Computed values

Compound; Case; Functional; Remark; net QTAIM charge per unit area of the lower RuAl [e/nm²]; Electrons lost per unit area by the Mo (Bader analysis, negative if gained) [e/nm²]; Areal net Bader charge of the upper RuAl [e/nm²]
the CsCl-type RuAl(110) / 4 atomic planes of bcc Mo(110) / CsCl-type RuAl(110) junction; listed from the bottom up, matched at 2:4:2 surface cells, strained by up to 3.5%, close-packed rows parallel; r2SCAN; an idealized interface; -0.6; 1.3; -0.6